Simulation summary

| compound | space group | system | theory | remark | result |
|---|---|---|---|---|---|
| luzonite Ga3AlAs4 | P-43m | La on Ga's site, an ordered alloy | DD-RSH-CAM | - | only stable charge state 0.00 e |
| the reaction cyclo[CCCH2CHCCHCH2CH]* → cyclo[CCCHCH2CHCCHCH]* + H* on Pt(111) | - | - | RPBE//rev-vdW-DF2 | not checked against measurements | surface reaction energy ΔE, each adsorbate in its own cell 0.23 eV |
| cubic Y<sub>2</sub>O<sub>3</sub> | Ia-3, #206 | Ni<sub>Y</sub>, on the Y site with 6 O neighbours at a mean 2.28 Å, net spin 1 μB at charge -2 and 0 μB at charge -3, in a metastable form at charge -2 | HISS | it has rearranged away from the named sites | generalized coordinate change ΔQ, charge states -2/-3 4.09 amu^½ Å; largest atom displacement on changing charge state, -2/-3 0.48 Å |
| H-covered 3C-SiC(001) 2×1 surface | - | reaction SiH2Cl2(g) + H* → SiH2Cl* + HCl(g) (exchange with a surface group; the two bonds swap partners) at a surface Si atom, 1.52 nm² cell | RPBE//r²SCAN+rVV10 | not checked against measurements | barrier height referenced to the adsorbed state 2.83 eV; apparent barrier referenced to separated reactants 3.04 eV; backward barrier from the adsorbed products 1.78 eV; overall reaction barrier, maximum energy rise from any state to a subsequent state, including product desorption 3.04 eV |
| amorphous Ga-Zn oxide (Ga:Zn = 1:5) | - | O atom (neighbours Zn at 1.95 Å (which has 4 O), Zn at 1.96 Å (4 O), Zn at 2.01 Å (4 O), Zn at 2.07 Å (4 O)), defect-free, quenched sample 6, 1 eV broadening, energy scale calibrated to ZnO's measured peak | LAK with a full core hole on r²SCAN geometries | such values missed their lab check; a learned potential made the glass | E<sub>onset</sub> (O K-edge, σ = 0.25 Mb) 531.80 eV; O K-edge XAS centroid (528–548 eV) 538.53 eV; location of the 1st of 4 maxima in the O K-edge absorption cross-section 534.1 eV; hν at the 2nd of 4 O K-edge absorption maxima 537.5 eV; energy of the 3rd of 4 peaks in the O K-edge XAS spectrum 540.5 eV; O K-edge XAS peak position (4th of 4 peaks) 545.6 eV |
| SiO<sub>2</sub>/4H-SiC(11-20) interface | - | C atom (bonded to 4 Si at 1.86 to 1.90 Å; 3.2 Å from the defect's centre; 6.8 Å into the 4H-SiC from the other interface) at Si on C's site (charge 0; 6.8 Å into the 4H-SiC from the interface) in a stack | PBEsol ΔSCF on HSE06 geometries | atoms' shifts narrowly missed their lab check; one small model of the interface | C 1s CLS vs. the mean BE inside defect-free 4H-SiC -0.01 eV; C 1s initial-state shift with respect to the average binding energy in the interior of the 4H-SiC without the defect 0.05 eV; screening term in ΔE<sub>B</sub>(C 1s), with the mean line inside the defect-free 4H-SiC taken as zero -0.06 eV |
| chlorinated monoclinic HfO2(-111), with 2.3 terminal Cl and 6.9 bridging Cl per nm² | - | recoil ejection of Cl from the surface, kick along the outward normal to the Cl atom, which has 3 Cl-Hf bonds to the surface and lies 0.47 Å below the highest atom, 1.31 nm² cell at 0 K | HSE06 on r²SCAN geometries | not checked against measurements | neutral Cl removal energy at frozen geometry 4.91 eV |
| hexagonal La<sub>2</sub>O<sub>3</sub>(0001) hydroxylated to 10.0 OH groups/nm² | - | C atom (bonded to O and 2 C, and to O of the surface) of intact adsorbed hexafluoroacetylacetone (enol), coverage 0.83 per nm² | HSE06 ΔSCF on r²SCAN+rVV10 geometries | its lab check passed, but had no case like this; one of several forms of this termination; the surface is metastable, as it has a lower form; a bond of the surface opens; a little less sure, as it converged slowly | binding energy E<sub>b</sub> of the carbon 1s level with respect to the vacuum level of the surface without adsorbates (calibrated to one measured line) 292.18 eV |